First-principles data

amorphous InGeTe3 by r2SCAN+rVV10 (remark: a learned potential made the glass; its conductivities tend to be high) -> Cahill-Pohl minimum thermal conductivity at 300 K 0.27 W/(m K), Cahill-Pohl minimum thermal conductivity at high temperature 0.27 W/(m K), longitudinal speed of sound 2.45 km/s, transverse speed of sound 1.34 km/s
amorphous Al-doped La2O3 (12 cation % Al) by r2SCAN+rVV10 (remark: a learned potential made the glass) -> electronic dielectric constant 4.17, static dielectric constant 27.2
amorphous hafnium zirconium silicon tantalum oxide (Zr/(Hf+Zr+Si+Ta) = 0.24, Si/(Hf+Zr+Si+Ta) = 0.14, Ta/(Hf+Zr+Si+Ta) = 0.11) by r2SCAN+rVV10 (remark: a learned potential made the glass) -> density 7.308 g/cm³, Young's modulus 126.957 GPa, mean coordination of the cations 6.050, mean bond length 2.055 Å, formation energy -3.511 eV/atom
amorphous aluminum zirconium hafnium oxide (Zr/(Al+Zr+Hf) = 0.27, Hf/(Al+Zr+Hf) = 0.1) by r2SCAN+rVV10 (remark: a learned potential made the glass) -> Cahill-Pohl minimum thermal conductivity at 300 K 1.2 W/(m K), Cahill-Pohl minimum thermal conductivity at high temperature 1.5 W/(m K), longitudinal speed of sound 6.65 km/s, transverse speed of sound 3.57 km/s
amorphous Te-Sb (42 at.% Sb, balance Te) by r2SCAN+rVV10 (remark: a learned potential made the glass) -> electronic dielectric constant 20.3, static dielectric constant 60.4
amorphous tantalum barium titanium tungsten oxide (Ba/(Ta+Ba+Ti+W) = 0.19, Ti/(Ta+Ba+Ti+W) = 0.17, W/(Ta+Ba+Ti+W) = 0.12) by r2SCAN+rVV10 (remark: a learned potential made the glass; this method failed its lab check; its conductivities tend to be low) -> Allen-Feldman thermal conductivity at 300 K 0.574 W/(m K), thermal diffusivity at 300 K 0.276 mm²/s
amorphous lanthanum titanium oxide (Ti/(La+Ti) = 0.47) by r2SCAN+rVV10 (remark: a learned potential made the glass) -> density 5.31 g/cm³
amorphous lanthanum aluminum zirconium oxide (Al/(La+Al+Zr) = 0.41, Zr/(La+Al+Zr) = 0.06) by r2SCAN+rVV10 (remark: a learned potential made the glass; this method failed its lab check; its conductivities tend to be low) -> Allen-Feldman thermal conductivity (100 K) 0.397 W/(m K), Allen-Feldman thermal conductivity (150 K) 0.542 W/(m K), Allen-Feldman thermal conductivity (200 K) 0.644 W/(m K), Allen-Feldman thermal conductivity (250 K) 0.714 W/(m K), Allen-Feldman thermal conductivity (400 K) 0.823 W/(m K), Allen-Feldman thermal conductivity (500 K) 0.856 W/(m K)
amorphous Hf75Sc20Si5 oxynitride with 50% N by r2SCAN+rVV10 (remark: a learned potential made the glass) -> density 8.66 g/cm³
amorphous Ge/Te-doped ZrO2 (5 cation % Ge and 5 cation % Te) by r2SCAN+rVV10 (remark: a learned potential made the glass; this method failed its lab check; its conductivities tend to be low) -> Allen-Feldman thermal conductivity at 300 K 1.01 W/(m K), thermal diffusivity at 300 K 0.406 mm²/s
amorphous ITO (In:Sn = 62:38) by r2SCAN+rVV10 (remark: a learned potential made the glass) -> density 6.80 g/cm³
amorphous silicon sodium boron oxide (Na/(Si+Na+B) = 0.3, B/(Si+Na+B) = 0.05) by r2SCAN+rVV10 (remark: a learned potential made the glass) -> harmonic heat capacity (500 K) 1.01 J/(g K), harmonic heat capacity (600 K) 1.07 J/(g K)
amorphous AlHfSiLaON (27.4 at.% Al, 5.1 at.% Hf, 3.5 at.% Si, 3.1 at.% La, 56.6 at.% O and 4.3 at.% N) by r2SCAN+rVV10 (remark: a learned potential made the glass) -> harmonic heat capacity (100 K) 0.175 J/(g K), harmonic heat capacity (150 K) 0.289 J/(g K), harmonic heat capacity (200 K) 0.387 J/(g K), harmonic heat capacity (250 K) 0.467 J/(g K), harmonic heat capacity (300 K) 0.530 J/(g K), harmonic heat capacity (400 K) 0.617 J/(g K)
Zr-Si glass (22 at.% Si, balance Zr) by DFT-r2SCAN (remark: a learned potential made the glass; this method failed its lab check) -> total thermal conductivity (100 K) 1.80 W/(m K), total thermal conductivity (150 K) 2.54 W/(m K), total thermal conductivity (200 K) 3.26 W/(m K), total thermal conductivity (250 K) 3.96 W/(m K), total thermal conductivity (400 K) 6.07 W/(m K), total thermal conductivity (500 K) 7.50 W/(m K)
amorphous Zr37La36Hf27 oxide by r2SCAN+rVV10 (remark: a learned potential made the glass) -> mean Born charge (Hf) 4.93 e, mean Born charge (La) 4.26 e, mean Born charge (O) -2.59 e, mean Born charge (Zr) 5.02 e
amorphous Si70N30 at 2.607 g/cm³ by r2SCAN+rVV10 (remark: a learned potential made the glass) -> pressure -0.4 GPa